{"compound": "interstitial O near the Si(111)/SiO₂ interface", "system": "0.5 Å from interface 2 into the Si, q = 0: bonded to 2 Si, q = -2: bonded to 2 Si", "method": "HISS", "remark": "one site in one model; shallow levels aren't counted", "single stable charge state over the full range of E_F in the Si gap [e]": 0.00}
{"compound": "O vacancy near the interface of Al₂O₃/SiO₂ on the (001) surface of Si", "system": "0.9 Å deep in a-SiO₂ on the lower Si(001) face, interface 4, 2 Si neighbours", "method": "HSE06", "remark": "one site in one model; shallow levels aren't counted", "single stable charge state over the full range of E_F in the Si gap [e]": 0.00}
{"compound": "an O vacancy near the interface of HfO2/SiO2 on Si(001) (model 2)", "system": "0.3 Å into the amorphous HfO2 from interface 3, the second interface of SiO2 with HfO2, at a site bonded to 3 Hf", "method": "TASK", "remark": "one site in one model; shallow levels aren't counted; the defect moves or rebonds away from this site; a lower structure may be missing", "single stable charge state over the full range of E_F in the Si gap [e]": 2}
{"compound": "N_2O≡Si• dangling bond with added Br, near the Si₄O₅N₂/Si(001) interface", "system": "d_int = 1.9 Å (in a-Si₄O₅N₂, from interface #1)", "method": "HSE06", "remark": "one site in one model; shallow levels aren't counted; a lower structure may be missing", "single stable charge state over the full range of E_F in the Si gap [e]": 0.00}